DFT results

According to LDA, a trigonal RuWN2(11-20) slab in No. 156 (5.6 Å film) has a surface formation energy of 1.9 J m-2.

According to PET-OMat-S (machine-learned potential), a tetragonal Sc3InN4(110) slab in No. 123 (9.0 Å film) has a surface formation energy of 1.0 J m-2.

According to WC, the (11-20) surface of TiNb3C2N2 in P-6m2 (4.6 Å film) (remark: doubtful: it includes the strain energy of another functional's geometry) has a surface formation energy of 3.3 J m-2.

At the optB86b-vdW level, a rutile TiO2(100) slab in No. 136 (9.3 Å film) (remark: doubtful: it includes the strain energy of another functional's geometry) shows a surface formation energy of 1.0 J m-2. When TiO2 (rutile, P42/mnm) is measured, the mean surface energy is 2.2 J/m² (surface enthalpy).

At the PBE level, a rhombohedral CdHgSSe(11-20) slab in No. 160 (4.2 Å film) shows a surface formation energy of 0.3 J m-2.

According to PET-OMat-S (machine-learned potential), an orthorhombic MnWSi2(010) slab in No. 38 (4.5 Å film) has a surface formation energy of 2.2 J m-2.

At the PET-OMAD-S (machine-learned potential) level, the (10-10) surface of Sc2Al in P63/mmc (8.4 Å film) shows a surface formation energy of 1.5 J m-2.

At the PET-OMAD-S (machine-learned potential) level, an orthorhombic TaWMo(010) slab in No. 42 (6.9 Å film) shows a surface formation energy of 3.1 J m-2.

At the PBEsol level, the (11-20) surface of Li5NCl2 in R-3m (9.0 Å film) shows a surface formation energy of 0.5 J m-2.

According to PET-OMat-S (machine-learned potential), an orthorhombic Ag2CuSn(100) slab in No. 31 (4.6 Å film) has a surface formation energy of 0.6 J m-2.

According to r2SCAN, a L10 NiCu(110) slab in No. 123 (13.8 Å film) has a surface formation energy of 2.2 J m-2.

At the SevenNet-0 (machine-learned potential) level, a tetragonal AgCuIn4(100) slab in No. 97 (6.9 Å film) shows a surface formation energy of 0.4 J m-2.

According to PBEsol, a cubic Cs2NiF6(110) slab in No. 225 (12.5 Å film) has a surface formation energy of 0.2 J m-2.

According to PBE, a rhombohedral Si2CGe(11-20) slab in No. 160 (6.7 Å film) (remark: doubtful: it includes the strain energy of another functional's geometry) has a surface formation energy of 0.5 J m-2.

According to PET-OMAD-S (machine-learned potential), a tetragonal Ti2NbN3(110) slab in No. 139 (6.4 Å film) has a surface formation energy of 1.1 J m-2.

At the PBEsol level, a beta-Sn(001) slab (4.0 Å film) shows a surface formation energy of 0.6 J m-2. As measured, Sn (I41/amd) has a mean surface energy of 0.685 J/m² (solid-vapour, at the melting point).

At the PBEsol level, a B1 HfN(001) slab (11.3 Å film) (remark: doubtful: it includes the strain energy of another functional's geometry) shows a surface formation energy of 1.7 J m-2.

At the MACE-MPA-0 (machine-learned potential) level, a cubic PtSiS(001) slab in No. 198 (11.7 Å film) shows a surface formation energy of 0.9 J m-2.

At the AM05 level, the (11-20) surface of MnNiTe2 in R-3m (5.7 Å film) (remark: doubtful: it includes the strain energy of another functional's geometry) shows a surface formation energy of 0.7 J m-2.

According to SevenNet-l3i5+D3(BJ) (machine-learned potential), a t-ZrO2(100) slab (9.0 Å film) has a surface formation energy of 1.7 J m-2. When ZrO2 (tetragonal, P42/nmc) is measured, the mean surface energy is 0.9 J/m² (powder, nanostructure, surface enthalpy, nanocrystalline, area from XRD crystallite size, oxide melt solution calorimetry).

At the MACE-MPA-0+D3(BJ) (machine-learned potential) level, a rhombohedral GaAlSb2(11-20) slab in No. 160 (6.6 Å film) shows a surface formation energy of 0.7 J m-2.

At the PBE level, a monoclinic GaScO3(100) slab in No. 12 (19.0 Å film) shows a surface formation energy of 0.5 J m-2.

According to rSCAN, an orthorhombic CsRbCu2O4(010) slab in No. 38 (5.1 Å film) (remark: doubtful: it includes the strain energy of another functional's geometry) has a surface formation energy of 0.2 J m-2.

According to LDA, the (100) surface of In5As3Sb2 in Imm2 (4.5 Å film) (remark: doubtful: it includes the strain energy of another functional's geometry) has a surface formation energy of 0.5 J m-2.

At the PBE level, a tetragonal SnP(100) slab in No. 107 (7.7 Å film) shows a surface formation energy of 0.6 J m-2.

At the SevenNet-0 (machine-learned potential) level, a NaCl-type BaSe(001) slab (16.7 Å film) shows a surface formation energy of 0.2 J m-2.

At the PBE+D3(BJ)+U level, the (111) surface of Cu2O in Pn-3m (12.1 Å film) (remark: doubtful: it includes the strain energy of another functional's geometry) shows a surface formation energy of 1.1 J m-2.

At the PET-MAD-S 1.6 (machine-learned potential) level, a rhombohedral AuSbTe2(11-20) slab in No. 160 (6.2 Å film) shows a surface formation energy of 0.4 J m-2.

At the PBEsol level, a NaCl-type ScC(001) slab (18.5 Å film) shows a surface formation energy of 1.5 J m-2.

According to PBEsol, an orthorhombic Nb2AsP(010) slab in No. 44 (6.8 Å film) has a surface formation energy of 2.7 J m-2.

According to r2SCAN, an α-TiO(100) slab in No. 12 (7.9 Å film) (remark: doubtful: it includes the strain energy of another functional's geometry) has a surface formation energy of 2.5 J m-2.

According to PET-OMAD-S (machine-learned potential), a tetragonal KAgTe(100) slab in No. 129 (7.1 Å film) has a surface formation energy of 0.3 J m-2.